Calculated properties

r2SCAN+rVV10 gives the reaction Cl(surface) + 1/2 F2(g) → F(surface) + 1/2 Cl2(g) on Si0.5Ge0.5(100)-(2×1) with one Cl on each dimer atom, after exchanging 0.8 Cl per nm² for F (1.23 nm^2 surface supercell) (remark: this method missed its lab check on metals; one random arrangement of the alloy) a mean ΔE_rxn from zero up to this coverage of -2.03 eV.

r²SCAN predicts that the θ-CuAl2 asymmetric 31° (-5 -3 4)/(-3 2 1) GB with interstitial C (site at rank 2 of 95 in descending stability according to a machine-learned interatomic potential, solute atoms per area 0.91 nm⁻²) (remark: not checked against measurements) has a segregation energy with the solute's ground-state site in bulk CuAl2 taken as zero (negative when bound) of -0.54 eV.

optB88-vdW//rev-vdW-DF2 gives cyclo[CCCH2CH2CH(O)CH] adsorbed on W(110) (remark: the same calculation in rev-vdW-DF2 missed its lab check) a formation energy relative to H2O(g), CH4(g) and H2(g) of 3.41 eV.

r²SCAN predicts that Zn on Hf's site in HfZrO4 (Cmmm) has a N_unpaired (q = +1) of 1, a N_unpaired (q = 0) of 0.0, a N_unpaired (q = -1) of 1 and a N_unpaired (q = -2) of 0.0.